First-principles data

1. SrAuAs (space group P-6m2): vdW-DF-cx density of states within about 0.2 eV of the Fermi energy 0.157 states/eV per atom
2. PbSiGe$_{2}$ (space group C2/m, no. 12): vdW-DF3-opt1 density of states within about 0.2 eV of the Fermi energy 0.082 states/eV per atom
3. Cu$_{2}$PdZn$_{4}$ (space group I4/mmm, no. 139), using the Ir$_{2}$PdZn$_{4}$ cell parameters: r2SCAN density of states within about 0.2 eV of the Fermi energy 0.361 states/eV per atom
4. Ti$_{8}$Hg (space group I4/mmm, no. 139): HSE12s density of states within about 0.2 eV of the Fermi energy 0.669 states/eV per atom
5. CoSn (space group P6$_{3}$/mmc, no. 194): HSE06 density of states within about 0.2 eV of the Fermi energy 0.342 states/eV per atom, Fermi velocity averaged over the Fermi surface 7.315 10⁵ m/s
6. Mn2Ga2Ge (space group P-3m1): r2SCAN density of states within about 0.2 eV of the Fermi energy 0.562 states/eV per atom, spin polarization around the Fermi energy -55.97 %, largest atomic spin magnetic moment 2.770 Bohr magnetons
7. LaPdMnGe2 (space group I-4m2), -1% biaxial strain in the (110) plane: GAM density of states within about 0.2 eV of the Fermi energy 0.445 states/eV per atom, spin polarization around the Fermi energy -12.15 %, largest atomic spin magnetic moment 3.884 Bohr magnetons, energy difference ΔE with respect to the unstrained lattice 2.772 meV/atom, direction-averaged in-plane stress σ$_{ip}$ (positive for tension) -1.707 GPa
8. L11 PtCu, at 9 gigapascals: PBEsol density of states within about 0.2 eV of the Fermi energy 0.412 states/eV per atom, Fermi velocity averaged over the Fermi surface 7.554 10⁵ m/s
9. TaWTi$_{2}$C$_{4}$ (space group R3m, no. 160): HSE03 density of states within about 0.2 eV of the Fermi energy 0.281 states/eV per atom
10. HfAu2Al (space group Fm-3m): N12 density of states within about 0.2 eV of the Fermi energy 0.307 states/eV per atom, Fermi velocity averaged over the Fermi surface 7.916 10⁵ m/s
11. Ta$_{3}$Ru (space group P4/mmm, no. 123): PBEsol density of states within about 0.2 eV of the Fermi energy 0.440 states/eV per atom, Fermi velocity averaged over the Fermi surface 5.533 10⁵ m/s
12. ScRhPtSn (space group I$\bar{4}$m2, no. 119): r2SCAN density of states within about 0.2 eV of the Fermi energy 0.346 states/eV per atom, Fermi velocity averaged over the Fermi surface 3.322 10⁵ m/s, intraband plasma frequency ω$_{p}$ (isotropic average) 2.678 eV, in-plane Drude plasma frequency 2.089 eV, Drude plasma energy ħω_p along the c axis 3.576 eV, direction-averaged ρλ 31.10 10⁻¹⁶ Ω m²
13. CoRu3 (space group C2/m): PBEsol density of states within about 0.2 eV of the Fermi energy 1.137 states/eV per atom, Fermi velocity averaged over the Fermi surface 4.444 10⁵ m/s
14. V$_{4}$GaSn (space group P4/mmm, no. 123): vdW-DF-cx density of states within about 0.2 eV of the Fermi energy 0.682 states/eV per atom
15. B19 TiPt (space group Pmma), +2.25% shear strain between [100] and [010]: r²SCAN+rVV10 density of states within about 0.2 eV of the Fermi energy 0.855 states/eV per atom, Fermi velocity averaged over the Fermi surface 3.721 10⁵ m/s, energy difference ΔE with respect to the unstrained lattice 1.787 meV/atom, shearing stress 1.651 GPa
16. PtCd (space group P4/mmm, no. 123): PBEsol density of states within about 0.2 eV of the Fermi energy 0.274 states/eV per atom, Fermi velocity averaged over the Fermi surface 10.19 10⁵ m/s, intraband plasma frequency ω$_{p}$ (isotropic average) 7.184 eV, in-plane Drude plasma frequency 6.626 eV, Drude plasma energy ħω_p along the c axis 8.187 eV, direction-averaged ρλ 10.84 10⁻¹⁶ Ω m²
17. Zr$_{3}$S$_{3}$Se$_{2}$Te (space group P3m1, no. 156): rVV10 density of states within about 0.2 eV of the Fermi energy 0.224 states/eV per atom, Hill-averaged shear modulus G$_{H}$ 21.29 GPa, VRH-averaged elastic modulus E 53.19 GPa, elastic constant C$_{11}$ 104.2 GPa, elastic constant C$_{12}$ 23.56 GPa, elastic constant C$_{13}$ 12.62 GPa
18. D03 Cu$_{3}$Al: OFR2 density of states within about 0.2 eV of the Fermi energy 0.265 states/eV per atom, Fermi velocity averaged over the Fermi surface 11.79 10⁵ m/s
19. Mo$_{2}$Cr$_{3}$Fe (space group R$\bar{3}$m, no. 166), at 8 gigapascals: PBEsol density of states within about 0.2 eV of the Fermi energy 1.410 states/eV per atom
20. V$_{6}$AlGe (space group Amm2, no. 38): LDA density of states within about 0.2 eV of the Fermi energy 0.787 states/eV per atom
21. PtCu$_{2}$Sn$_{2}$ (space group P$\bar{6}$m2, no. 187): HSE03 density of states within about 0.2 eV of the Fermi energy 0.241 states/eV per atom
22. BaPtAuGe$_{2}$ (space group I$\bar{4}$m2, no. 119): r²SCAN+SOC density of states within about 0.2 eV of the Fermi energy 0.523 states/eV per atom
23. IrAl (space group P3m1, no. 156), using the NiAl cell parameters: LDA density of states within about 0.2 eV of the Fermi energy 0.529 states/eV per atom
24. Mo$_{2}$CuNi (space group Pmm2, no. 25), using the Mo$_{2}$IrNi cell parameters: PBEsol density of states within about 0.2 eV of the Fermi energy 0.848 states/eV per atom, Fermi velocity averaged over the Fermi surface 2.990 10⁵ m/s, intraband plasma frequency ω$_{p}$ (isotropic average) 4.546 eV, direction-averaged ρλ 10.21 10⁻¹⁶ Ω m²